- orthorhombic Ru<sub>2</sub>Si in Pnma, No. 62: DFT (r2SCAN) volume 13.0 Å³ per atom